formula; space group; measured; method; ΔEf [eV/atom]
Ba3 Eu1 Si8; Cmmm; -; SevenNet-l3i5 (machine-learned potential); -0.35
AlN; P63/mmc; AlN (P63mc): formation enthalpy -318 kJ/mol (298.15 K); PBE+D2; -0.94